First-principles data

At the rSCAN level, InGaAlAs3 [P3m1] shows an average volume per atom of 24.6 Å³/atom.